reduced-density amorphous InGaZnO₄ (ρ = 5.53 g cm⁻³), In atom (neighbours O at 2.10, 2.17, 2.17, 2.23, 2.26 and 2.32 Å; nearest metal Zn at 3.03 Å; 4.86 Å from the defect) at an O vacancy (charge +1; the missing O was bonded to 2 In and 1 Zn; nearest metals In at 2.1 Å, In at 2.1 Å, Zn at 2.7 Å, Zn at 3.6 Å and Zn at 3.7 Å) / HSE06 on r²SCAN geometries (remark: not checked against measurements; a learned potential made the glass; it may ionize in a larger cell; this method's Ga and In couplings were 30 to 70% too small in two measured radicals; the isotropic part lacks core polarization; this form is never the stable one in HSE06) / isotropic part of the ¹¹⁵In hyperfine tensor: 198 MHz / smallest-magnitude eigenvalue of the In-115 hyperfine matrix: 194 MHz / A_mid(¹¹⁵In) (hyperfine principal value of intermediate magnitude): 194 MHz / A_max(¹¹⁵In) (hyperfine principal value of largest magnitude): 207 MHz